First-principles data

crystal	symmetry	case	theory	remark	result	observed
In segregant at the N-terminated Cu(111)/WC-type TaN(0001) coincidence interface	-	one solute atom per 0.66 nm², matched at 4:3 surface cells, rotated by 30°, TaN strained by -0.6% and -0.6%	r2SCAN	not checked against measurements; an idealized interface, with no sites tried inside the TaN; the fracture surfaces are metastable	free-surface segregation energy of a solute from a substitutional site in bulk Cu to the TaN fracture surface (negative if bound) -1.46 eV	-
a-SiO2 (4.1 OH/nm²)	-	TiCl4 adsorbed on a full inhibitor layer of acetic acid (bound by AcOH + OH* → C2H3O2* + H2O; 3.4 per nm²), 1.45 nm² cell, gas at 10 Pa	transition-state theory on optB88-vdW//r2SCAN+rVV10	not checked against measurements; one patch of a glass that a learned potential made; the slab has a lower form; with estimated vibrations	log10 θ_eq of the intact molecule at 250 °C, neglecting reactions -5.1	-
SiGe (F-43m) with 6.25% of the Ge atoms replaced by Tl (1.5×10²¹ cm⁻³)	-	ordered alloy, periodic array of neutral dopants, at the undoped r2SCAN lattice, no spin-orbit coupling	LAK on r2SCAN geometries	the same calculation in HSE06 missed its lab check	plasma effective mass of holes (undoped host, rigid bands, same carrier density) 0.363 mₑ; unscreened plasma frequency ħω_p (rigid-band model of the undoped host, same hole density) 2.36 eV	-
the aqueous cleavage of the Si-O bond of Si(OH)3-OCH3 (a cluster model of deposited SiO2) by F⁻	-	3 further explicit waters, etchant at 1 mol/L, associative path	B3LYP-D4/C-PCM	this method missed its lab check	G(top) − G(bottom) at 25 °C for the two points that set the ωB97M-V barrier 78.8 kJ mol⁻¹	-
β-Si3N4(0001) termination carrying 6.0 NH2 + 6.0 NH per nm²	-	C atom (in CH3; bonded to 3 H, and to N of the surface) of reacted CH2 (turned into CH3 (with H from the slab, on N)), coverage 0.67 per nm²	r2SCAN ΔSCF on r2SCAN+rVV10 geometries	its lab check passed, but had no case like this; other products may be lower	C 1s XPS peak position on a binding-energy scale zeroed at the adsorbate-free surface's vacuum level and calibrated with one measured line 289.86 eV	-
Ag_5/4H-SiC(0001) with each topmost Si atom capped by one H	-	unreacted with the surface	r2SCAN+rVV10	this method missed its lab check; the flat form isn't level	energy of the heaped or upright form less the flat-lying form 0.00 eV	-
pseudomorphic Os/Cu(111)	-	-	PBEsol	the same calculation in r2SCAN+rVV10 missed its lab check on wetting	layer 1 addition energy per atom, relative to the equilibrium bulk metal (negative: wets) 1.13 eV; ΔE_f (ML 2) per atom vs. unstrained bulk metal 0.63 eV; ΔE_f (ML 3) per atom vs. unstrained bulk metal 0.72 eV; difference in surface energy between the 1 ML-covered and clean substrate, film atoms referenced to the bulk metal 3.28 J m-2; E_b per atom at 1 ML vs. free atoms (positive = bound) 8.33 eV; burial energy per atom of the first monolayer, below the substrate's top layer 0.02 eV	-
indium gallium oxide (amorphous, 3 In per 1 Ga)	-	O atom (neighbours Ga at 1.80 Å (which has 4 O), In at 2.16 Å (6 O), In at 2.18 Å (5 O); 2.98 Å from the defect) at an O vacancy (charge +2; the missing O was bonded to 2 In and 1 Ga; nearest metals In at 2.5 Å, In at 2.6 Å, Ga at 2.9 Å, Ga at 3.1 Å and In at 3.5 Å), 1 eV broadening, energy scale calibrated to ZnO's measured peak	r2SCAN with half a core hole	such values missed their lab check; a learned potential made the glass	E_onset (O K-edge, σ = 0.25 Mb) 531.34 eV; centre of gravity of the oxygen K-edge X-ray absorption spectrum over 528–548 eV 538.64 eV; oxygen K-edge absorption peak energy (1st of 4 peaks) 533.4 eV; energy position of oxygen K-edge XANES peak 2 of 4 536.2 eV; energy position of peak 3 of 4 in the O K-edge absorption spectrum 538.2 eV; photon energy of the 4th of 4 absorption maxima at the oxygen K edge 540.3 eV	-
bare TiN(100) slab	-	reaction RuCp2 → C10H9Ru* + H* (by C-H scission, with the H going to the surface's N; RuCp2 = bis(cyclopentadienyl)ruthenium) at a full inhibitor layer of 3-hexyne (bound by hexyne → C6H9* + ½ H2; 2.8 per nm²), less one molecule per cell,, 1.78 nm² cell, gas at 10 Pa	transition-state theory on optB88-vdW//r2SCAN+rVV10	not checked against measurements; with estimated vibrations	log10 of the forward rate constant from the adsorbed state (s⁻¹) at 250 °C -0.1	-
MoH2Cp adsorbed on Mo(110)	-	-	rev-vdW-DF2	-	d_min(Mo_ads-Mo_surf) 2.49 Å; closest H(ads)–Mo(surf) contact 1.97 Å; longest intra-adsorbate Mo-C bond length 2.40 Å; d_max(C-C) within the adsorbate 1.43 Å; d(Mo–H) in the adsorbate 1.90 Å	-
beta-Ga2O3	-	Fe-on-Ga substitution (Fe_Ga), on the 4i site with 6 O neighbours at a mean 2.00 Å	r2SCAN with HSE06 band edges	less sure for a partly filled d or f shell; the host's gap may be too narrow; this method missed its lab check	transition level ε(0/+) measured from the VBM 1.37 eV; transition level ε(0/+) measured down from the CBM 2.83 eV; transition level ε(-/0) measured from the VBM 4.00 eV; transition level ε(-/0) measured down from the CBM 0.19 eV	Ga2O3 (β, C2/m): defect level below the conduction band = 860 meV (for Fe, deep acceptor, temperature-dependent Hall effect), defect level below the conduction band = 0.8 eV (single crystal, for Fe, acceptor, Fe on Ga site, E2 electron trap, approximate)
surface reaction CH2CCHC_ads → CHCCHC_ads + H_ads on IrAl(110), Al/Ir termination	-	-	rev-vdW-DF2	-	C-H bond length in the transition state (breaking bond) 1.49 Å; magnitude of the TS imaginary frequency with the slab atoms held fixed 817 1/cm; Bader charge on the adsorbate in the transition state (net) -1.22 e; E_ZPE(TS) − E_ZPE(IS) -0.17 eV	-
reaction of an adsorbed hydrogen atom with IrCl* to yield HCl* and an adsorbed iridium atom on the Si-terminated IrSi(011) facet (unit cell with b < a < c)	-	-	harmonic transition-state theory on optB88-vdW//rev-vdW-DF2	the same calculation in rev-vdW-DF2 missed its lab check on barriers; only an estimate, as no saddle converged	log10 of the forward rate constant in s⁻¹ at 200 °C, per site at unit coverages -4.0; log10 of the forward rate constant in s⁻¹ at 300 °C, per site at unit coverages -1.1; log10 of the forward rate constant in s⁻¹ at 400 °C, per site at unit coverages 1.0; log10(k_rev/s⁻¹) at 300 °C, per site at unit coverages 10.1	-
bare Rh(111)	-	-	RPBE on r2SCAN+rVV10 geometries	-	E_vac − E_F 4.97 eV	-
hydroxylated α-Al2O3(0001) (15.3 bridging OH/nm²)	-	band of the bend of OH bonded to two Al (mixed with the bend of CH bonded to two C and Hf; the 2nd highest in wavenumber of 4 such; 2 modes per cell) at the reacting site after the step O-H* + Hf(MeCp)2Me(OMe) → O-Hf(MeCp)2(OMe)* + CH4, 1.4 nm² cell	rev-vdW-DF2	not checked against measurements; the product may have lower forms	I_IR per cell (E ⊥ surface) 57 km/mol	-
MgO	Fm-3m	N on O's site next to Na on Mg's site, charge +3, C1 symmetry, local vibrational mode: the 3rd highest of 3, mainly a stretch of Mg-N	r2SCAN	its lab check passed, but had no case like this; may lie within the host's longitudinal optical band	harmonic ¹⁴N → ¹⁵N isotope shift for the defect N atom -4.3 1/cm	-
hydroxylated (0001) face of hexagonal-phase La2O3 in a rearranged configuration with OH, after exchanging 7.5 OH per square nanometer for bromine	-	reaction OH(surface) + 1/2 Br2(g) → Br(surface) + 1/2 O2(g) + 1/2 H2(g), 1.20 nm² cell	RPBE//r2SCAN+rVV10	not checked against measurements; a rebuilt layer, which a real surface needn't reach	cumulative average reaction energy up to this coverage, starting from zero 0.93 eV	-
AlRu (430)	Pm-3m, No. 221	unreconstructed, vicinal to (110), second lowest-energy edge termination in PBEsol at midway chemical potentials, whose least coordinated atom is Ru with 8 neighbours, with 0.5 fewer Al atoms per period than the crystal and its terraces would have	RPBE on rescaled PBEsol geometries	not checked against measurements	E_vac − E_F 4.44 eV	-
aqueous cleavage of the Si-O bond of Si(OH)3-OH by HF with H3PO4	-	3 further explicit waters, etchant at 1 mol/L, its parts already together, associative path	ωB97M-V/SMD//B3LYP-D4	this method missed its lab check; the change with temperature is unreliable	Gibbs energy of activation at 80 °C taken as the largest increase from the reactants or any preceding minimum 68.9 kJ mol⁻¹; log10 of the pseudo-first-order Eyring rate constant per bond in s⁻¹ at 80 °C and 1 mol/L preassociated etchant 2.7; Gibbs energy of activation at 160 °C taken as the largest increase from the reactants or any preceding minimum 86.0 kJ mol⁻¹; log10 of the pseudo-first-order Eyring rate constant per bond in s⁻¹ at 160 °C and 1 mol/L preassociated etchant 2.6	-
a single Ru adatom on Cu(100) with Ag in a quarter of its top layer	-	-	PBEsol	not checked against measurements; the adatom is metastable, as it's lower once it enters or rearranges the surface; the added element's arrangement is assumed	surface migration energy by the hopping mechanism, easiest direction 0.794 eV; exchange diffusion barrier with a surface atom 0.318 eV	-
amorphous In-Ga-Zn oxide (In:Ga:Zn = 3:1:1)	-	Ga atom (bonded to 4 O; 3.76 Å from the defect) at interstitial H (charge -1; as a hydroxyl; nearest metals Ga at 2.4 Å, Zn at 2.7 Å, Ga at 2.8 Å, Zn at 2.8 Å and Zn at 3.0 Å)	LAK on r2SCAN geometries	such values missed their lab check; a learned potential made the glass; it may ionize in a larger cell; metals trap two of the electrons, and in HSE06 such forms are almost never as stable as charge +1; includes a lasting rearrangement of the glass	quadrupole interaction constant C_Q of the ⁷¹Ga nucleus 20.0 MHz	-
gas-phase reaction BCl3 + HF → BFCl2 + HCl	-	-	PBE0-D3(BJ)	-	298 K reaction enthalpy -54.4 kJ mol⁻¹; entropy of reaction at 298 K and 1 bar 11 J/(mol K)	-
interstitial O near the a-SiO2/a-InGaZnO4 interface in structure model 2	-	1.1 Å into the amorphous InGaZnO4 from interface 2, bonded to 2 In + 1 Zn at charge +2, bonded to 2 In + 1 Zn at charge -2	HSE06	one site in one model; shallow levels aren't counted; the defect moves or rebonds away from this site	equilibrium trap charge state with E_F at E_v of a-InGaZnO4 2 e; stable charge state at the CBM of amorphous InGaZnO4 -2 e	-
gaseous RuH2(CO)	-	name: carbonyldihydridoruthenium	ωB97X-D3(BJ)	-	distance from central Ru to ligand H 1.547 Å; ruthenium–carbon distance 1.774 Å; C–Ru–H angle 85 °; ∠H–Ru–H 89 °	-
polar orthorhombic (Pca21) Hf0.25Zr0.75O2 with uncompensated vacancies on 6.25% of the O sites	-	stress-free, one quasi-random Zr24Hf8O60 cell, single domain, axis 1 the long one and 3 along the polarization as counted from fluorite	r2SCAN+rVV10	not checked against measurements	elastic stiffness constant C44 86 GPa; elastic stiffness constant C55 91 GPa; elastic stiffness constant C66 127 GPa	-
InGaZnO4 (amorphous, low density, 5.24 g/cm³)	-	O atom (bonded to 2 In and 1 Ga; 2.94 Å from the defect) at an O vacancy holding two H (charge 0; as two H on metals; the missing O was bonded to 2 In and 2 Zn; nearest metals In at 1.9 Å, In at 2.2 Å, Zn at 2.3 Å, Zn at 2.3 Å and Ga at 3.4 Å)	HSE06 on r2SCAN geometries	such values missed their lab check; a learned potential made the glass	electric quadrupole coupling constant C_Q of the O-17 nucleus 5.15 MHz	-
O-vacancy defect near the interface of an amorphous HfO2 film on amorphous InGaZnO4	-	1.5 Å into the amorphous HfO2 from interface 2, total charge 0, reaction: the O vacancy + H2 → 2 H on its cations	r2SCAN + harmonic transition-state theory	one path at one site in one model; only H's modes are counted; no tunnelling; not checked against measurements	hydrogen-to-deuterium isotope effect on the backward reaction rate at 125 °C 1.6; hydrogen-to-deuterium isotope effect on the backward reaction rate at 400 °C 1.5	-
reaction Co(CH3C(O)CHC(CH2)O)(acac)* → Co(acac)* + CH3C(O)CHC(CH2)O* on Si-terminated CoSi2(111)	-	acac: acetylacetonate	rev-vdW-DF2	this method puts whole depositions too far uphill	reaction energy at infinite separation of the adsorbed species -0.84 eV	-
substitutional N at the O site in a-InGaZnO with In:Ga:Zn = 3:1:2	-	at an O site originally bonded to In at 2.08 Å, In at 2.16 Å, In at 2.20 Å, In at 2.28 Å, Fermi level at the conduction band minimum, against ½N2 and ½O2	r2SCAN	a learned potential made the glass; not checked against measurements, and a related check on crystals missed; one site in one model	formation energy in charge state +1 5.78 eV; formation energy in charge state -1 3.99 eV	-
wurtzite-type Al0.75Sc0.25N with magnesium substituted on 2.08% and zirconium on 2.08% of the cation sites	-	stress-free, one quasi-random Al34Sc12ZrMgN48 cell, single domain	r2SCAN	the same calculation in r2SCAN+rVV10 missed its lab check	piezoelectric charge coefficient (d33) 14.6 pm/V; piezoelectric charge coefficient (d31) -5.4 pm/V; piezoelectric charge coefficient (d15) -2.6 pm/V; d33,f piezo coefficient of a clamped thin film (c-axis direction) 8.97 pm/V	-
one K atom on free-standing pristine monolayer GaSe	-	where it lands, in a periodic sheet of 64 atoms	HSE06+rVV10 on r2SCAN+rVV10 geometries	the spin state depends on the k-mesh	ε_HOMO relative to E_vac on the atom's side -2.55 eV; lowest unoccupied level relative to vacuum on the atom side -2.37 eV	-
reconstruction of the F-bearing fluorinated (-111) facet of m-ZrO2, after HF adsorption (0.8 molecules nm⁻²)	-	reaction HF(g) → HF(surface, split or whole), 1.33 nm² cell	HSE06//r2SCAN+rVV10	not checked against measurements; a rebuilt layer, which a real surface needn't reach	cumulative average reaction energy up to this coverage, starting from zero -0.77 eV	-